Formula  Space group  Functional  Computed smallest valence-to-conduction band gap at the same k-point [eV]
H8TiN2F6  No. 164  HSE06+D3  7.193